Within HSE06 ΔSCF on r2SCAN geometries, a Zr_i center in monoclinic ZrO2 (space group P2_1/c) (charge +4, atom: Zr with 7 O at 1.98 to 2.47 Å and 1 Zr at 2.69 Å, part of the defect) (remark: such values missed their lab check, which had only other elements) is found to have a ΔBE(Zr 3d) vs. defect-free bulk of 0.45 eV. A vacancy of O in HfZrO4 (space group Pc) (polar orthorhombic phase, Hf and Zr in alternate (001) planes, charge -2, on the O site with 2 Hf at 2.13 to 2.25 Å and 2 Zr at 2.13 to 2.26 Å, atom: Zr with 6 O at 2.09 to 2.51 Å, 2.0 Å from the defect) was studied in PBEsol ΔSCF on r2SCAN geometries (remark: such values missed their lab check, which had only other elements; less sure, as charge may have moved towards the hole), where its ΔBE(Zr 3d) vs. defect-free bulk equals -2.37 eV. A Zr atom (bonded to 7 O at 2.02 to 2.31 Å; 2.2 Å from the defect's centre; 6.3 Å into the orthorhombic Hf0.5Zr0.5O2 from the interface) at an O vacancy (charge +2; 5.7 Å into the orthorhombic Hf0.5Zr0.5O2 from the interface) in a stack of layer of (100)-oriented o-Hf0.5Zr0.5O2 with an amorphous SiO2 underlayer was studied in HSE06 ΔSCF (remark: atoms' shifts narrowly missed their lab check; one small model of the interface; the alloy is an ordered stand-in; atoms move off their sites; the defect has rebonded away from its first site), where its Zr 3d core-level shift relative to the same atom in the defect-free structure equals 0.41 eV. A Zr atom (bonded to 7 O at 2.06 to 2.45 Å; 2.1 Å from the defect's centre; 0.5 Å into the amorphous ZrO2 from the interface) at an O vacancy (charge +2; 0.6 Å into the amorphous ZrO2 from the interface) in a stack of amorphous Al2O3 capped with amorphous ZrO2 was studied in HSE06 ΔSCF (remark: atoms' shifts narrowly missed their lab check; one small model of the interface; includes a wider rearrangement of the stack), where its Zr 3d core-level shift relative to the same atom in the defect-free structure equals 0.86 eV.